Calculations on NH2 adsorbed on Ir(111) precovered with 1.9 hfac per nm² (1.61 nm² cell, hfac: hexafluoroacetylacetonate) with RPBE//rev-vdW-DF2 (remark: the same calculation in rev-vdW-DF2 missed its lab check on clean surfaces; the layer rearranges into a higher form than its reference, and a lower one may exist) yield a formation energy with NH<sub>3</sub>(g) and H<sub>2</sub>(g) as reference states of 0.41 eV. Calculations on Mo<sub>Al</sub> in ScAl intermetallic (space group Pm-3m, #221) (Δμ<sub>i</sub> ≤ 0 and vacancy E<sub>f</sub> ≥ 0 as the only bounds on the rich limits, no limits from other compounds) with r2SCAN meta-GGA (remark: not checked against measurements) yield a defect formation energy of dissolved Mo, Sc-rich chemical potentials, bulk Mo reference of -0.94 eV and a defect formation energy of dissolved Mo, Al-rich chemical potentials, bulk Mo reference of 0.04 eV. With rev-vdW-DF2, we obtain for Ag in place of one Ti atom 2.8 Å below the Si/Ti-terminated C54-TiSi2(131) surface (axes a < b < c) a height of the silver atom over the uppermost atoms of the pristine surface of -2.92 angstrom, a distance of Ag from the ideal lattice position of 0.10 angstrom, a d<sub>min</sub>(Ag–Si) of 2.60 angstrom, a net Bader charge of Ag of -0.35 e and a maximum relaxation distance of any host atom of 0.47 angstrom. Calculations on the band of the antisymmetric N-H stretch of weakly hydrogen-bonded NH2 bonded to Si (one mode per cell) at the reacting site before the step N-H* + B2H6 → N-B2H5* + H2 on β-Si3N4(0001) with 6.0 NH2 and 6.0 NH per nm² (1.5 nm² cell) with DFT (PBEsol) (remark: not checked against measurements; rough, from few k-points) yield an IR band intensity per simulation cell (sum over both field directions parallel to the surface) of 36 km/mol. Calculations on interstitial N at the coincidence interface of Si-terminated CoSi2(111) with Ta-terminated WC-type TaN(0001) (one solute atom per 0.86 nm², matched at 7:12 surface cells, rotated by 10.9°, TaN strained by -2.2% and -2.2%) with r2SCAN meta-GGA (remark: not checked against measurements; an idealized interface, with no sites tried inside the TaN) yield a segregation energy from its most stable form, which pushes one Co off its site into an interstice, in bulk CoSi2 (negative if bound) (most stable site) of -2.24 eV. With RPBE on r2SCAN geometries, we obtain for Na diffusion by exchange with a vacancy in iridium monosilicide (space group Pnma, #62) (at a Si lattice site with a paired Si vacancy, cell axes ordered b < a < c) (remark: the same calculation in r2SCAN missed its lab check; may not be converged with the cell's size; an upper bound) an activation energy for diffusion with a frozen-in vacancy concentration of 0.72 eV. Calculations on CH3 adsorbed on Al-terminated RuAl(100) precovered with 1.9 dmbd per nm² (1.61 nm² cell, dmbd: 2,3-dimethylbutadiene) with optB88-vdW//rev-vdW-DF2 (remark: the same calculation in rev-vdW-DF2 missed its lab check on clean surfaces; the clean surface's cell may differ in width) yield a weakening of adsorption relative to the clean surface (positive if weaker) of 0.00 eV. With optB88-vdW//rev-vdW-DF2, we obtain for the bond-breaking step RuF5* → RuF4* + fluorine adatom on ruthenium (0001) with a preadsorbed NH density of 7.9 nm⁻² (surface cell area 1.02 nm²) (remark: the same calculation in rev-vdW-DF2 missed its lab check on clean surfaces' barriers; the layer rearranges into a higher form than its reference, and a lower one may exist) an E<sub>TS</sub> − E<sub>IS</sub>, with the adsorbed reactant as initial state of 0.56 eV, a transition-state energy relative to the gas-phase reactant of -3.74 eV and a ΔE<sub>TS</sub> relative to the clean surface (gas-phase reference for both) of 0.50 eV. With PBE0-D3(BJ)//ωB97X-D3(BJ), we obtain for the bimolecular gas-phase abstraction step Br + In(CH<sub>3</sub>)<sub>3</sub> → In(CH<sub>2</sub>)(CH<sub>3</sub>)<sub>2</sub> + HBr a 298 K reaction enthalpy of 49.6 kJ/mol. With HSE06 ΔSCF on r2SCAN geometries, we obtain for the (Ba<sub>Hf</sub>–W<sub>Hf</sub>) defect complex in monoclinic hafnium oxide (space group P2<sub>1</sub>/c, #14) (charge 0, atom: O with 1 W at 1.84 Å, 1 Hf at 2.23 Å and 1 Ba at 2.59 Å, 1.8 Å from the defect) (remark: such values missed their lab check) an O 1s BE shift referenced to the same crystallographic site in the pristine host of 0.49 eV and an O 1s XPS chemical shift vs. the mean of all oxygen sites in the defect-free crystal of 0.23 eV. With DFT (PBEsol), we obtain for polar orthorhombic (space group No. 29) ZrO<sub>2</sub> co-substituted with La (6.25% of cation sites) and Sc (6.25% of cation sites) plus compensating O-site vacancies (3.12% of O sites) (unstressed, one Zr<sub>28</sub>La<sub>2</sub>Sc<sub>2</sub>O<sub>62</sub> special quasi-random structure, single-domain, long axis labelled 1, positive 3 along the polarization relative to the fluorite parent phase) (remark: not checked against measurements; a more distorted form of the stress-free polar phase is lower) a d<sub>33</sub> of -2.4 pm/V, a d<sub>31</sub> of -0.4 pm/V, a d<sub>32</sub> of -3.4 pm/V, a d<sub>15</sub> of -1.3 pm/V, a d<sub>24</sub> of 9.9 pm/V and a film piezoelectric modulus d33,f under substrate clamping, along c of -3.76 pm/V. Calculations on Ce<sub>Al</sub> in ordered Ga<sub>0.75</sub>Al<sub>0.25</sub>P (space group P-43m, #215) (ordered alloy, elemental reference states for all atomic chemical potentials) with rev-vdW-DF2 with HSE06 band edges (remark: not checked against measurements) yield an E<sub>form</sub> (E<sub>F</sub> at midgap) of 1.75 eV and a defect charge state q (E<sub>F</sub> at midgap) of 0.00 e. Calculations on interstitial oxygen near the interface between amorphous HfO<sub>2</sub> and the underlying amorphous SiO<sub>2</sub> (on the a-HfO<sub>2</sub> side, 6.0 Å from interface 1, bonds: 2 O at charge +2, 3 Hf at charge -2) with r2SCAN meta-GGA (remark: one site in one model; a metastable level in HSE06; includes a wider rearrangement of the stack; the defect moves or rebonds away from this site; not converged with the cell's size; its depth differs with its charge; the same calculation in HSE06 missed its lab check) yield a +1/-2 CTL referenced to the VBM of amorphous HfO<sub>2</sub> of 0.64 eV, a 0/-1 CTL referenced to the VBM of amorphous HfO<sub>2</sub> of 0.76 eV and a -1/-2 CTL referenced to the VBM of amorphous HfO<sub>2</sub> of 0.51 eV. Calculations on a Zn atom (bonded to 5 O; to 4 O without the defect; 2.57 Å from the defect) at interstitial H (charge -1; as a hydroxyl; nearest metals Zn at 2.3 Å, Zn at 2.4 Å, Zn at 2.6 Å, Ga at 2.8 Å and Ga at 3.5 Å) in amorphous In-Ga-Zn oxide (In:Ga:Zn = 1:2:1) with r2SCAN meta-GGA (remark: such values missed their lab check; a learned potential made the glass; metals trap two of the electrons, and in HSE06 such forms are almost never as stable as charge +1; includes a lasting rearrangement of the glass) yield a ⁶⁷Zn quadrupolar coupling constant C_Q of -20.3 MHz and a η<sub>Q</sub> of 0.87. Calculations on vanadium (V, which isn't a vacancy) on Si's site next to a vacancy of Si in 4H-SiC (space group P63mc) (4H polytype, charge -1, spin 1, on the hexagonal site of Si and the quasi-cubic site of Si, about Cs symmetry) with DD-PBE0 on HSE06 geometries (remark: such values missed their lab check; not corrected for spin contamination; values under 150 MHz may be the supercell's) yield a D<sub>SS</sub> of 1896 MHz and a magnitude of the transverse zero-field splitting from dipolar spin-spin coupling alone of 137 MHz. With r2SCAN on HSE06 geometries, we obtain for Al on Zr's site next to Ta on Zr's site in monoclinic ZrO2 (space group P21/c) (charge -1, spin 1/2, about C1 symmetry, nucleus: O with 1 Ta at 2.02 Å and 2 Zr at 2.12 to 2.14 Å, 2.02 Å from the atom with the most spin) (remark: in a test radical the isotropic part was over 25% off the all-electron value) a ¹⁷O A<sub>iso</sub> of 0.02 MHz and an anisotropic ¹⁷O hyperfine coupling constant b (A∥ = a + 2b) of -2.33 MHz. Calculations on the (N<sub>Ge</sub>–Sn<sub>Ge</sub>) defect complex in diamond-cubic germanium (spin state with total moment 1 μB for defect charge 0 and 0 μB for defect charge -1) with HISS (remark: one vibration describes it poorly; such values missed their lab check) yield an electron–phonon coupling strength (Huang–Rhys factor) in charge state 0, from the geometry of charge state -1 of 15, an effective vibrational energy ħΩ of the charge 0 state along the 0/-1 configuration coordinate of 22 meV, an electron–phonon coupling strength (Huang–Rhys factor) in charge state -1, from the geometry of charge state 0 of 24 and an effective vibrational energy ħΩ of the charge -1 state along the 0/-1 configuration coordinate of 17 meV. Calculations on gaseous SeO2 (name: selenium dioxide) with binary-encounter-Bethe (BEB) theory on G0W0 levels//ωB97X-D3(BJ) (remark: not checked against measurements) yield an electron kinetic energy at the ionisation cross-section peak (E<sub>peak</sub>) of 87 eV. With binary-encounter-Bethe (BEB) theory on G0W0 levels//ωB97X-D3(BJ), we obtain for gaseous Nb(NEt2)2 (name: bis(diethylamido)niobium) (remark: not checked against measurements) a peak value of the total electron ionisation cross-section Q<sub>ion</sub> of 36.9 Å² and an electron kinetic energy at the ionisation cross-section peak (E<sub>peak</sub>) of 69 eV. With RPBE, we obtain for an isolated Bi adatom at the A step of stepped Os(0001) (square microfacet) (remark: the same calculation in r2SCAN+rVV10 missed its lab check on metal adatoms) an E<sub>ad</sub> at the lower side of the step edge (isolated-atom reference, negative = stable) of -4.501 eV. Calculations on an O atom (bonded to 2 In and 1 Ga; 2.93 Å from the defect) at an O vacancy with two H 3.5 and 4.1 Å away (charge 0; as two H on metals; the missing O was bonded to 1 In and 2 Ga; the metals nearest to the vacant site are Ga at 2.0 Å, In at 2.0 Å, Ga at 2.3 Å, In at 3.0 Å and In at 3.5 Å) in amorphous InGaO_x (In/Ga = 1/2) with r2SCAN meta-GGA (remark: such values missed their lab check; a learned potential made the glass) yield a ¹⁷O quadrupole coupling constant (C_Q) of 6.37 MHz and a η<sub>Q</sub> of 0.21. With r2SCAN+rVV10//rev-vdW-DF2, we obtain for adsorbed IrCl(CO)<sub>3</sub> on IrAl(110) (mixed Al/Ir termination, Cl precoverage 5.9 nm⁻²) (in-plane cell area 1.02 nm²) (remark: the same calculation in rev-vdW-DF2 missed its lab check on clean surfaces; the layer rearranges into a higher form than its reference, and a lower one may exist; an adsorbed state may be short-lived) a binding energy to the surface (negative if bound) of -2.37 eV. With RPBE on r2SCAN geometries, we obtain for dissolved Ta in MoP (space group P-6m2) (rich limits set by the pure elements or spontaneous vacancies, ignoring other compounds) (remark: not checked against measurements) an activation energy for interstitial diffusion at equilibrium under Mo-rich conditions, referenced to the most stable site of 8.25 eV and an activation energy for interstitial diffusion at equilibrium under P-rich conditions, referenced to the most stable site of 9.50 eV. With DFT (PBEsol), we obtain for (Si, C)-codoped Al<sub>0.67</sub>Sc<sub>0.33</sub>N in the layered hexagonal structure (buckling fixed at zero, 8.33% cation and 8.33% anion substitution, respectively) (σ = 0, single SQS configuration, Al<sub>28</sub>Sc<sub>16</sub>Si<sub>4</sub>C<sub>4</sub>N<sub>44</sub>) (remark: not checked against measurements) an a-axis lattice parameter of 3.420 angstrom and a cell parameter c of 4.309 angstrom.